Calculated properties

Si(100)-(2×1):H surface (one H per dimer atom) after substitution of I for H at 1.7 sites/nm², recoil ejection of I from the surface, kick along the outward normal to the I atom, which has 1 I-Si bond to the surface and is outermost, 1.18 nm² cell at 0 K
functional: r2SCAN molecular dynamics
remark: not checked against measurements
outward kinetic energy left to the I once it has escaped (estimated after a recoil of 4.348 eV): 0.21 eV
outward kinetic energy left to the I once it has escaped (estimated after a recoil of 4.598 eV): 0.50 eV